formula; symmetry; case; method; remark; result; lab value
Ga7AlAs8; Cm; -1% biaxial strain in the (100) plane; HSE06@PBE; -; calculated smallest direct gap 1.053 eV; -
InAlTe2; R-3m; -; r²SCAN; -; volume 28.7 Å³/atom; -
Si2GeSn; P3m1; at 4 GPa; MACE-MPA-0 (machine-learned potential); -; volume 23.5 Å³/atom; -
ZrTiGe2Si2; F222; -; GGA-PBEsol; -; volume 16.0 Å³/atom; -
fluorite TiO2; Fm-3m; -; vdW-DF-cx; -; "shear modulus (Hill average) 83.61 GPa; Young's modulus (Hill average) 226.9 GPa; elastic constant C11 622.5 GPa; elastic constant C12 84.65 GPa; elastic constant C44 27.63 GPa"; "TiO2 (rutile, P42/mnm): shear modulus = 111 GPa; TiO2 (tetragonal): Young's modulus = 280 GPa"
MgZnSn4O10; Amm2; +2% biaxial strain in the (001) plane; rigid-ion Morse (force field); -; "energy relative to the unstrained cell 9.592 meV/atom; mean in-plane stress, positive in tension 5.755 GPa"; -
rhombohedral perovskite LaGaO3; -; -; MACE-MPA-0 (machine-learned potential); without LO-TO splitting; top optical phonon 660 cm-1; -
Si7C4Ge3; R3m; -; LDA; -; density of states within about 0.4 eV of the Fermi level 0.230 states/eV per atom; -